triclinic C<sub>4</sub>H<sub>6</sub>ClLiO<sub>6</sub> (space group P-1)
functional: r2SCAN+rVV10
C<sub>45</sub>: 3.7 GPa
C<sub>46</sub>: 0.4 GPa
C<sub>56</sub>: 0.3 GPa

Cu5Al4 (space group I4/mmm)
functional: r2SCAN meta-GGA
bulk modulus B<sub>0</sub>: 133 GPa